r2SCAN-D4//ωB97X-D3(BJ) run on gas-phase dissociative ionization e⁻ + Ga(EtCp)Me2 → GaMe2 + EtCp⁺ + 2 e⁻ (remark: not checked against measurements; a ground state's spin is unsure) finished: thermochemical threshold at 0 K = 10.53 eV
RPBE on r2SCAN geometries run on Ni3Ga (Pm-3m), superlattice extrinsic stacking fault on (111), with a shift of 1/3[-1-12] on each of two neighbouring planes (remark: the same calculation in r2SCAN missed its lab check) finished: fault energy per unit area = 87.5 mJ/m²
DFT-r2SCAN run on TiN (Fm-3m), free-standing 0.45 nm thick (110) film, 3 atomic layers, 300 K, current along [001] (remark: not checked against measurements) finished: ballistic Landauer conductance per unit width at μ − E_F = -0.2 eV = 4.33 G₀/nm, ballistic Landauer conductance per unit width at μ − E_F = -0.1 eV = 4.58 G₀/nm, ballistic Landauer conductance per unit width at μ − E_F = +0.1 eV = 4.98 G₀/nm, ballistic Landauer conductance per unit width at μ − E_F = +0.2 eV = 4.89 G₀/nm
r2SCAN on HSE06 geometries run on m-hafnium oxide, Mo substituting for Hf (Mo_Hf), charge 0, spin 1, about C1 symmetry, nucleus: Mo with 7 O at 2.01 to 2.19 Å, part of the defect and with the most spin (remark: transition-metal guests' couplings missed their lab check; the orbital term is left out, and may be large) finished: isotropic ⁹⁵Mo hyperfine coupling a = 82.4 MHz, axial ⁹⁵Mo hyperfine coupling b (A∥ = a + 2b) = -8.67 MHz
r2SCAN+rVV10 run on vacancy-compensated Sc-doped Pca2₁ ZrO2, Sc on 6.25% of cation sites and vacancies on 1.56% of O sites, -3% biaxially strained (001) film, disorder represented by a single Zr30Sc2O63 SQS, concerted polarization flip, polar and spacer layers exchanging roles finished: average relative displacement of anions and cations on polarization reversal = 0.577 Å, mean effective charge of an anion over its switching displacement = -2.08 e
HSE06 on r2SCAN geometries run on a-In–Ga–Zn–O with cation ratio In:Ga:Zn = 2:3:1, Ga atom (neighbours O at 1.85, 1.86, 1.86 and 1.86 Å; nearest metal Zn at 2.99 Å; 2.24 Å from the defect) at an O vacancy (charge +2; the missing O was bonded to 1 In, 2 Ga and 1 Zn; nearest metals Ga at 1.9 Å, Ga at 2.2 Å, Zn at 2.3 Å, In at 2.7 Å and Ga at 3.0 Å) (remark: such values missed their lab check; a learned potential made the glass) finished: ⁷¹Ga quadrupolar coupling constant C_Q = 17.2 MHz, EFG tensor asymmetry = 0.72
r2SCAN+rVV10 run on substrate-free ultrathin film of anatase-type TiO2 (parent space group I41/amd, (100) orientation, 8 cation layers), 2×1 cell, with 4 × (O replaced by 2 F) on each face per 72 Å² cell (remark: not checked against measurements; these methods wrongly put other TiO2 phases below rutile) finished: energy relative to the bulk rutile (P42/mnm) phase and free HF and H2O at 0 K = -141.5 meV per cation, energy of the bulk counterpart above bulk rutile (P42/mnm) = -4.3 meV per cation
r2SCAN+rVV10 run on monoclinic polymorph of Hf0.75Zr0.25O2 (space group P21/c), stress-free, Hf24Zr8O64 SQS supercell, one configuration (remark: not checked against measurements) finished: B_VRH = 186 GPa, shear modulus G (VRH) = 102 GPa
HISS + transition-state theory with a kT/h prefactor run on a Ge dangling bond (backed by two Ge and one O) near the interface of Al2O3 on Ge(001), 0.3 Å into the Ge from interface 2, the lower (001) face of Ge against Al2O3, total charge 0, reaction: Ge• + H2 → Ge-H + H (remark: one path at one site in one model; the released atom ends up bonded, not free; an end point may not be fully relaxed; more than one step, with one saddle converged; not checked against measurements) finished: log10 k_r (s⁻¹, ZPE-corrected, T = 125 °C) = 2.8, log10 k_r (s⁻¹, ZPE-corrected, T = 400 °C) = 7.2
harmonic transition-state theory on RPBE//rev-vdW-DF2 run on CH3CH(CH3)OH(ads) → CH3CH(CH2)OH(ads) + H(ads) on Rh(111) at a PF3 precoverage of 3.0 nm⁻², lateral cell area: 1.01 nm² (remark: any barrier to entering the layer is left out; may be too fast, as any rise to the separated fragments isn't counted) finished: decadic logarithm of the reactive sticking coefficient at 300 °C in the absence of blocking by the layer = -15.1
PBE0-D3(BJ)//ωB97X-D3(BJ) run on gas-phase ion-pair formation e⁻ + AsH2(OEt) → AsH2⁻ + OEt⁺ (rearranged) + e⁻ (remark: not checked against measurements) finished: thermochemical threshold at 0 K = 7.89 eV
HSE06 (relaxed in HSE06) run on doubly H-occupied O vacancy in amorphous indium zinc oxide (In/Zn = 1/2) (remark: a learned potential made the glass; not checked against measurements) finished: standard deviation among sites of the energy per H to fill the vacancy from gaseous H2, empty vacancy at q = 0, filled vacancy at q = 0, Fermi level at the conduction band edge = 0.06 eV, standard deviation among sites of the energy per H to fill the vacancy from gaseous H2, empty vacancy at q = +2, filled vacancy at q = 0, Fermi level at the conduction band edge = 0.59 eV